compound & case & functional & remark & infrared intensity (per cell, field normal to the surface) [km/mol] \\
\hline
hydroxylated (101) face of α-cristobalite SiO$_{2}$ with 4.9 OH nm⁻² present as single silanols & band of the free O-H stretch of weakly hydrogen-bonded OH2 bonded to Y (one mode per cell) at the reacting site after the step Y-O-H* + HfCl4 → Y-O-HfCl3* + HCl (earlier: YCp3 binds at O-H and loses Cp as CpH, then H2O replaces the grafted group's Cp with OH, releasing CpH (twice)), cell area 1.6 nm² & rev-vdW-DF2 & not checked against measurements; one OH had gained or lost an atom beforehand, which the equation doesn't show; the product may have lower forms & 0.0 \\